First-principles data

Crystal  Symmetry  Method  E$_{form}$ [eV per atom]
Rb$_2$AgVS$_4$  Fddd  revTPSS  -1.0